DFT results

We ran r2SCAN on r2SCAN+rVV10 geometries on a free-standing (001) film of 6 cation layers cut from monoclinic (P21/c) HfO2 (2×1 cell, bare, doped with 1 La for Hf and 1 F for O per 53 Å² cell, dopants in the second cation layer) (remark: the same calculation in r2SCAN+rVV10 missed its lab check; includes a lasting rearrangement of the host) and found that its energy of segregation from the slab's innermost layers (negative when energetically favourable) is -0.564 eV per La. When a free-standing (001) film of 6 cation layers cut from antipolar orthorhombic (Pbca) ZrO2 (indexed on a 10.1 × 5.3 × 5.1 Å cell, bare, doped with 1 La for Zr and 1 interstitial H per 53 Å² cell, dopants in the outermost cation layer) is calculated with r2SCAN+rVV10 (remark: this method missed its lab check; includes a lasting rearrangement of the host; includes a rearrangement of a face with the dopants in the middle), the energy of segregation from the slab's innermost layers (negative when energetically favourable) is -2.576 eV per La. When a vacuum-separated Hf0.5Zr0.5O2 (111) slab containing 6 cation planes and constructed from the non-centrosymmetric orthorhombic structure (space group Pca2_1) (polar axis c, Hf and Zr in alternate planes, with 1 × (OH⁻ added on the positive face and H⁺ added on the negative face), doped with 2 La for Hf and 1 O vacancy per 45 Å² cell, dopants in the outermost cation layer at the polarization's negative face) is calculated with r2SCAN+rVV10 (remark: this method missed its lab check; the doped film is only metastable with the dopants in the middle), the energy of segregation from the slab's innermost layers (negative when energetically favourable) is -1.110 eV per La.